Simulation summary

compound	symmetry	system	functional	specific surface energy [J/m^2]
ordered AlP0.5As0.5 (100) surface	Pca21, no. 29	t_film = 13.6 Å	DFT-HSE06	0.68
LaMg3Ca2 (110) surface	P4/mmm, no. 123	t_film = 11.0 Å	MACE-MPA-0 (machine-learned potential)	0.57